| crystal | symmetry | system | functional | remark | result |
|---|---|---|---|---|---|
| β-Si3N4 | P63/m | interstitial N, charge -3, atom: N with 2 Si at 1.64 Å, 4.4 Å from the defect | DFT-r2SCAN | - | Bader charge of N (ground state) -2.21 e; change in the Bader charge of N (from the perfect crystal) 0.10 e |
| reaction Ru(EtCp)(dmpd)* → Ru(CH3C(CH)CHC(CH2)CH3)(EtCp)* + H* on Ru(0001) precovered with 0.6 dmpd per nm² | - | 1.59 nm² cell, dmpd: 2,4-dimethylpentadienyl | r2SCAN+rVV10//rev-vdW-DF2 | the same calculation in rev-vdW-DF2 missed its lab check on clean surfaces' barriers; any barrier to entering the layer is left out | energy of the transition state relative to the gas-phase reactant -1.25 eV |
| Si(110) surface with all other surface sites capped by H | - | reaction Si2H6(g) → Si2H5* + H* (dissociative adsorption) at two bonded surface atoms (bare Ge and bare Ge), in-plane supercell area 1.25 nm² | HSE06-D3(BJ)//r2SCAN+rVV10 with a CCSD(T) cluster correction | r2SCAN+rVV10 missed its lab check on barriers | activation barrier (from the adsorbed state) 0.71 eV; transition-state energy (relative to the separated reactants) 0.25 eV; reverse barrier 2.20 eV; overall barrier (largest rise from any state to a later one) 0.71 eV |
| gas-phase reaction Pd(Me-amd)2 + H2O → Pd(OH)(Me-amd) + HMe-amd | - | Me-amd: N,N'-dimethylacetamidinato | CCSD(T)//PBE0-D3(BJ) | not checked against measurements | reaction enthalpy at 298 K 147.9 kJ/mol |
| Rh(CH3C(O)CHC(CH2)O) adsorbed on Si-terminated MnP-type RhSi(011) (axes b < a < c) | - | - | rev-vdW-DF2 | - | longest C-O bond length within the adsorbate 1.35 Å |
| isolated Ti⁰–Au⁰ atom pair | - | lowest state found, E(AB) − E(A) − E(B) | scalar-relativistic Hartree-Fock | not checked against measurements | interaction energy (0.7 Å apart) 723.4 eV; interaction energy (0.8 Å apart) 422.3 eV; interaction energy (0.9 Å apart) 255.9 eV; interaction energy (1 Å apart) 160.0 eV; interaction energy (1.1 Å apart) 102.1 eV; interaction energy (1.2 Å apart) 66.19 eV |
| gas-phase dissociative ionization e⁻ + Zr(allyl)Cl3 → ZrCl3 + allyl⁺ + 2 e⁻ | - | - | PBE0-D3(BJ)//ωB97X-D3(BJ) | not checked against measurements | thermochemical threshold energy at 0 K 10.87 eV |
| adsorbed CO on Rh(211) | - | - | RPBE//rev-vdW-DF2 | the same calculation in rev-vdW-DF2 missed its lab check on binding energies | harmonic free energy of adsorption at 10 Pa (200 °C) -0.60 eV; harmonic free energy of adsorption at 10 Pa (300 °C) -0.37 eV; harmonic free energy of adsorption at 10 Pa (400 °C) -0.15 eV |
| gaseous TaMeCl2 | - | name: dichloro(methyl)tantalum | ωB97M-V//ωB97X-D3(BJ) | a ground state's spin is unsure | Ta 5d share of the extra electron's orbital in the relaxed anion 56 %; Ta 6s share of the extra electron's orbital in the relaxed anion 37 %; root-mean-square radius of the extra electron's orbital in the relaxed anion 2.0 Å |
| hydroxylated (1̄11) surface of monoclinic HfO₂ with 2.3 terminal and 2.3 bridging OH groups per nm² | - | C atom (bonded to H, 2 C and Mg, and to Hf of the surface) of intact adsorbed MgCp2, at a coverage of 0.76/nm² | r2SCAN ΔSCF on r2SCAN+rVV10 geometries | its lab check passed, but had no case like this; partly dissociated, with a bond stretched by over 18% | core-level C 1s binding energy (from the vacuum level of the adsorbate-free surface, calibrated to one measured line) 288.47 eV |
| the aqueous reaction H3PO4 + [B(OH)3(OSiH3)]⁻ → [P(O)(OH)2(OB(OH)3)]⁻ + SiH3(OH) | - | undissociated molecules at 1 mol/L in pure water, no explicit solvent | LC-ωPBE-D3(BJ)/SMD//B3LYP-D4 | checked against only a few measurements | Gibbs energy of reaction at 25 °C -43.8 kJ/mol |
| 4H-SiC | P6₃mc | point defect Rh_Si, 4H phase, 1×10²⁰ cm⁻³ defects on Si h sites, charge state +1, without free-carrier scattering | PBEsol (partly with r2SCAN force constants) + T-matrix and Boltzmann transport | the same calculation in r2SCAN missed its lab check on dopants that give free carriers; the defect's scattering is probably a little low; from a small supercell, whose images affect the defect strongly | lattice thermal conductivity at 300 K (perpendicular to c) 169 W/(m K); lattice thermal conductivity at 300 K (along c) 149 W/(m K) |
| NiCl₂(101̄4) | - | reaction Ni* + 2 Cl* + PEt3(g) → Ni vacancy + NiCl2(PEt3)(g) at a top Ni atom (originally bonded to 5 Cl), 1.44 nm² slab cell | RPBE//r2SCAN+rVV10 | not checked against measurements; a structure isn't fully relaxed; another spin state is close in energy | overall reaction energy per atom removed -0.01 eV |
| balanced reaction MoCl₄(g) + 4 SiH(CH₃)₃(g) ⟶ Mo(s) + 2 H₂(g) + 4 SiCl(CH₃)₃(g) | - | - | RPBE//rev-vdW-DF2 | this method missed its lab check, putting depositions too far uphill | electronic reaction energy -2.88 eV; reaction free energy with each gas at 1 bar (200 °C) -3.18 eV; reaction free energy with each gas at 1 bar (300 °C) -3.23 eV; reaction free energy with each gas at 1 bar (400 °C) -3.29 eV |
| Si at the coincidence interface of Ru(0001) with N-terminated TiN(111) | - | one solute atom per 1.01 nm², matched at 16:13 surface cells, rotated by 13.9°, TiN strained by 0.3% and 0.3% | RPBE | the same calculation in r2SCAN missed its lab check; an idealized interface, with no sites tried inside the TiN | Rice-Wang change in the work of separation per solute atom (negative if embrittling) (solute on the TiN fracture surface) -0.47 eV |
| the reaction CCC* → C2* + C* on Al-terminated RuAl(100) | - | - | rev-vdW-DF2 | not checked against measurements | reaction energy (each species adsorbed separately) 0.07 eV |
| F⁻-assisted Si–O hydrolysis step in the aqueous etching of SiO₂ (modeled by the Si(OH)₃-OSiH₃ cluster) | - | 3 added explicit waters, c(etchant) = 1 mol/L, along the associative path | ωB97M-V/SMD//B3LYP-D4 | this method missed its lab check | electronic energy of the reactant complex relative to the separated reactants -67.4 kJ/mol; electronic energy of the first transition state relative to the separated reactants (Si-O forms and H transfer) -10.3 kJ/mol; electronic energy of the intermediate relative to the separated reactants (adduct) -18.2 kJ/mol; electronic energy of the second transition state relative to the separated reactants (Si-O breaks and H transfer) -4.8 kJ/mol; electronic energy of the product complex relative to the separated reactants -52.8 kJ/mol |
| amorphous Ga₂O₃ | - | Ga atom (bonded to 5 O at 1.87 to 2.02 Å), defect-free quenched configuration #3 | r2SCAN with semicore states | such values missed their lab check; a learned potential made the glass | quadrupole coupling C_Q of ⁷¹Ga 7.0 MHz |
| a-MoO₃ with 4.1 OH/nm² (Mo native oxide model) | - | reaction [C4H9S]* + Hf(NMe2)4 → NMe2* + [C4H9S]Hf(NMe2)3 (Hf(NMe2)4 = tetrakis(dimethylamido)hafnium) at a full inhibitor layer of butanethiol (bound by BuSH + OH* → C4H9S* + H2O; 4.1 per nm²), less one molecule per cell,, in-plane cell area 1.46 nm² | rev-vdW-DF2//r2SCAN+rVV10 | not checked against measurements; in the adsorbed product the ligand only bridges to the surface; one patch of a glass that a learned potential made | reaction energy (from the separated reactants to the adsorbed products) -0.03 eV |
| monoclinic ZrO₂ | P2₁/c | point defect Te_O, O site with Zr coordination number 4 and average bond distance 2.21 Å, supercell moment 1 μB for charge +3, 0 μB for charge +2, metastable atomic arrangement for charge +2 | HSE06 + one-dimensional multiphonon theory | it has rearranged away from the named sites; one charge is never the lowest (negative U); from an extrapolated curve; other routes probably dominate; such values missed their lab check badly, and real capture can be far faster | direct multiphonon capture cross-section at 300 K (electron capture at charge +3) 4.5e-19 cm²; direct multiphonon capture cross-section at 150 K (electron capture at charge +3) 7.5e-20 cm²; direct multiphonon capture cross-section at 450 K (electron capture at charge +3) 2.7e-18 cm²; direct multiphonon capture coefficient at 300 K (electron capture at charge +3) 3e-12 cm³/s; activation energy of the capture cross-section near 300 K (electron capture at charge +3) 0.10 eV |
| interstitial O₂ in a-InGaZnO₄ (cooling rate 3 K/ps) | - | charge -2, as a peroxide ion, with O bonded to Zn at 2.04 Å, Zn at 2.20 Å, Zn at 2.30 Å, and O bonded to Ga at 2.09 Å, In at 2.21 Å | DFT-r2SCAN | a learned potential made the glass | O-O bond length 1.490 Å; highest harmonic wavenumber of the defect's atoms, with the host held 854 cm-1; mean Bader charge of that O -0.71 e |
| pristine tungsten (110) substrate | - | surface W atom (bonded to 10 W, and to 2 C of the adsorbate; level with the adsorbate-free surface's top heavy atom; one of 2 alike) beside intact adsorbed pyrrole, at a coverage of 0.88/nm² | PBEsol ΔSCF on r2SCAN+rVV10 geometries | its lab check passed, but had no case like this | core-level W 4f7/2 binding energy (from the Fermi level, calibrated to one measured line) 31.02 eV; core-level W 4f7/2 binding-energy shift (relative to the substrate's own line) -0.37 eV |
| Si | - | (Se_Si + Hᵢ) complex, charge +1, C3v symmetry, local vibrational mode: the highest of 2, mainly a stretch of Si-H | HSE06 at r2SCAN's lattice | - | harmonic wavenumber (64-site cell, one k-point) 1942 cm-1 |
| isolated Fe⁰–Tl⁰ atom pair | - | CM-frame energies, classical scattering off the repulsive wall of the lowest electronic state found | scalar-relativistic LDA | not checked against measurements | momentum-transfer cross section (at 100 eV) 4.66 Å²; momentum-transfer cross section (at 300 eV) 2.93 Å²; momentum-transfer cross section (at 1000 eV) 1.64 Å²; momentum-transfer cross section (at 3000 eV) 0.907 Å² |
| amorphous SiO₂ with 4.1×10¹⁴ OH/cm² | - | reaction Mo(CO)6 → Mo(CO)5* + CO at a full inhibitor layer of butyltrihydroxysilane (bound by Si(nBu)(OH)3 + H* → SiC4H11O2* + H2O; 2.8 per nm²), supercell area 1.45 nm², p_gas = 10 Pa | transition-state theory on ωB97M-V//r2SCAN+rVV10 | not checked against measurements; from a constrained structure, not a true saddle; one patch of a glass that a learned potential made; the slab has a lower form; with estimated vibrations | log10 of the net rate per site in s⁻¹, ignoring competing reactions (150 °C) -13.2; log10 of the net rate per site in s⁻¹, ignoring competing reactions (250 °C) -10.4; log10 of the net rate per site in s⁻¹, ignoring competing reactions (350 °C) -8.6 |
| the reaction cyclo[CH2CH2CH2CHCH]* → cyclo[CH2CH2CHCHCH]* + H* on Al/Rh-terminated RhAl(110) | - | - | r2SCAN+rVV10//rev-vdW-DF2 | the same calculation in rev-vdW-DF2 missed its lab check | activation barrier from the adsorbed reactant 0.80 eV; energy of the transition state relative to the gas-phase reactant -0.59 eV |
| amorphous In-Zn oxide (In:Zn = 1:2) | - | O atom (bonded to 2 In and 2 Zn; 3.37 Å from the defect) at an O vacancy (charge 0; the missing O was bonded to 2 In and 2 Zn; nearest metals In at 1.5 Å, Zn at 1.9 Å, In at 2.6 Å, Zn at 3.0 Å and Zn at 3.0 Å) | LAK on r2SCAN geometries | such values missed their lab check; a learned potential made the glass | quadrupole coupling C_Q of ¹⁷O 2.44 MHz |
| gas-phase reaction ZnCl(OMe) → Zn(OMe) + Cl | - | - | ωB97M(2)//PBE0-D3(BJ) | - | bond dissociation enthalpy at 298 K 434.4 kJ/mol |
| amorphous Al2O3 with 7.2 OH per nm² | - | reaction O-H* + WCl5 → O-WCl4* + HCl at a full inhibitor layer of bis(dimethylamino)dimethylsilane (bound by SiMe2(NMe2)2 + H* → SiC4H12N* + C2H7N; 1.8 per nm²), less one molecule per cell,, 1.11 nm² cell | optB88-vdW//r2SCAN+rVV10 | not checked against measurements; one patch of a glass that a learned potential made; the slab has a lower form | transition-state energy (relative to the separated reactants) -1.31 eV; activation barrier (from the adsorbed state) 0.61 eV; shift of the transition-state energy by the inhibitor (inhibited less uninhibited surface, each at its best site) 0.09 eV; reaction energy (from the separated reactants to the adsorbed products) -2.12 eV; reaction energy (from the separated reactants to the separated products) -1.63 eV |
| the gas-phase reaction SiMe2Cl2 → SiMe2Cl + Cl | - | - | a collision-limit estimate on PBE0-D3(BJ) | not checked against measurements | log10 of an upper bound on the high-pressure rate constant in s⁻¹ (200 °C) -34.3; log10 of an upper bound on the high-pressure rate constant in s⁻¹ (300 °C) -25.3; log10 of an upper bound on the high-pressure rate constant in s⁻¹ (400 °C) -19.0 |
| gas-phase ion-pair formation e⁻ + GaMe → Ga⁺ + CH3⁻ + e⁻ | - | - | CCSD(T)//ωB97X-D3(BJ) | not checked against measurements | thermochemical threshold energy at 0 K 8.59 eV |
| fluorinated rutile SnO2(110), with 4.7 terminal F and 4.7 bridging F per nm² | - | etch step *SnF + HCl(g) → *SnF-Cl + H (on 1 F) (HCl splitting its H-Cl bond), 1.29 nm² cell | HSE06-D3(BJ)//r2SCAN+rVV10 | not checked against measurements; other bonds change too; sensitive to the slab's thickness; the product isn't quite the equation's | reaction energy (from the separated reactants to the product) 0.31 eV |